1. monoclinic K2 Mo1 O9 P2 (#15), temp. 300 K: r2SCAN meta-GGA median phonon group velocity (heat-carrying modes, minimum-κ direction) 1.6 km s⁻¹, median relaxation time of heat-carrying phonons along the lowest-κ direction 4.6 ps